Computed values

rev-vdW-DF2 on r2SCAN+rVV10 geometries run on BSG oxide with a 4:15 B-to-Si atomic ratio (simulation cell Si₃₀B₈O₇₂), reaction Si-O + H2 → Si-H + H-O of one molecule with one Si-O bond, at one 1.63 Å bond picked for a low transition state and for a low product, with the attacked Si bonded to 4 O, and the leaving O to 1 B and 1 Si at an angle of 137° to the bond (remark: barely checked against measurements; the glass is a bond-switching model; probably about 0.2 eV too low, to judge by coupled cluster on molecules) finished: barrier height ΔE‡ relative to the infinitely separated molecule and glass = 2.10 eV, reaction barrier measured from the molecule's most stable state beside the bond = 1.99 eV
PBEsol ΔSCF on r2SCAN geometries run on m-HfO₂, tungsten substitutional on hafnium neighboring a carbon substitutional on oxygen, charge 0, on the O site with 3 Hf at 2.04 to 2.14 Å, atom: W with 1 C at 1.77 Å and 6 O at 2.02 to 2.47 Å, part of the defect (remark: such values missed their lab check, which had only other elements) finished: W 4f BE shift referenced to the tungsten-on-hafnium defect with charge +2 = -2.81 eV